First-principles data

With r2SCAN+rVV10, we obtain for Na2CdTe2 in Ibam a shear modulus of 9 GPa and an elastic modulus (E) of 24 GPa.
Calculations on LaSnTaO6 in P4/mmm, no. 123 with r2SCAN+rVV10 yield a density of 6.99 g/cm³, an E_compound − E_competing phases of 134 meV atom⁻¹ and an E_coh per atom of 6.58 eV per atom.
Calculations on CoGaTaS5 in P-3m1, no. 164 with r2SCAN+rVV10 yield a formation energy of -0.8 eV per atom.
With r²SCAN, we obtain for Mn5Co2Al(1 1 4) in P4/nmm, no. 129 an electron work function of 4.4 eV.